Computed values

PBEsol run on CsRbCd2Sb2 (cesium rubidium cadmium antimonide) [P4mm] finished: K0 = 20 GPa
SevenNet-0 (machine-learned potential) run on Ga4Se4TeS [Pmm2], (2,2) superlattice finished: K0 = 20 GPa
PBEsol run on MgTaPtAu intermetallic [P4mm], (3,3) superlattice finished: K0 = 158 GPa
PET-MAD-S 1.6 (machine-learned potential) run on Pb2SeS [P4/mmm], 1 + 1 superlattice finished: K0 = 52 GPa
r2SCAN run on GaAlCo2Rh2Mn2 [P-4m2], (1,1) superlattice finished: K0 = 168 GPa
MACE-MPA-0 (machine-learned potential) run on Mg2Ag3Hg intermetallic [P-3m1] finished: K0 = 63 GPa
PET-OMAD-S (machine-learned potential) run on SrCaAg2P2 (strontium calcium silver phosphide) [P-3m1] finished: K0 = 62 GPa
PET-OMat-S (machine-learned potential) run on IrFe2Co2Ni [P21], 2 + 2 superlattice finished: K0 = 136 GPa
SevenNet-0 (machine-learned potential) run on TaAgCu2 intermetallic [I4/mmm] finished: K0 = 171 GPa
PBEsol run on SrCaO2 [R-3m], 1 + 1 superlattice finished: K0 = 103 GPa
SevenNet-0 (machine-learned potential) run on GaHg2CuSe2S2 [Fmm2], (1,1) superlattice finished: K0 = 52 GPa
SevenNet-l3i5 (machine-learned potential) run on ZrSnS2TeSe [Pc], 2 + 2 superlattice finished: K0 = 28 GPa
PET-OMAD-S (machine-learned potential) run on Ru3P2 (ruthenium phosphide) [P-3m1] finished: K0 = 229 GPa
SevenNet-0 (machine-learned potential) run on NiLaSiN [P4/nmm] finished: K0 = 136 GPa
PBEsol run on Sc2InAlN4 (scandium indium aluminum nitride) [Pm] finished: K0 = 143 GPa
PET-MAD-S 1.6 (machine-learned potential) run on A15 PtTa3 finished: K0 = 182 GPa